[r2SCAN+U] Fe4Ti2O9 in P1, #1: average Bader volume per Fe atom = 8.6 Å^3, average Bader volume per Ti atom = 7.0 Å^3, average Bader volume per O atom = 12.0 Å^3
[r2SCAN meta-GGA] Ba2ScTiS6 in R-3m, #166: average Bader volume per Ba atom = 27.0 Å^3, average Bader volume per Sc atom = 9.5 Å^3, average Bader volume per Ti atom = 8.6 Å^3, average Bader volume per S atom = 27.9 Å^3
[r2SCAN meta-GGA] SrNiRhAs2 in P4/nmm: average Bader volume per Sr atom = 16.8 Å^3, average Bader volume per Ni atom = 13.8 Å^3, average Bader volume per Rh atom = 18.7 Å^3, average Bader volume per As atom = 19.6 Å^3
[r2SCAN meta-GGA] K6PaO6 in R-3, #148: average Bader volume per K atom = 20.2 Å^3, average Bader volume per Pa atom = 15.8 Å^3, average Bader volume per O atom = 18.0 Å^3
[r2SCAN meta-GGA] ZrWAl in R-3m, #166: average Bader volume per Zr atom = 15.6 Å^3, average Bader volume per W atom = 24.3 Å^3, average Bader volume per Al atom = 14.8 Å^3
[r2SCAN+rVV10] C26H36CoN2O14 in P-1, #2: average Bader volume per N atom = 15.3 Å^3, average Bader volume per H atom = 4.1 Å^3, average Bader volume per Co atom = 9.3 Å^3, average Bader volume per C atom = 9.7 Å^3, average Bader volume per O atom = 16.6 Å^3
[r2SCAN+rVV10] HgGa2Cl8 in C2/m, #12: average Bader volume per Hg atom = 20.1 Å^3, average Bader volume per Ga atom = 10.9 Å^3, average Bader volume per Cl atom = 31.4 Å^3
[r2SCAN+rVV10] Ni2In-type Rb2S: average Bader volume per Rb atom = 26.9 Å^3, average Bader volume per S atom = 41.2 Å^3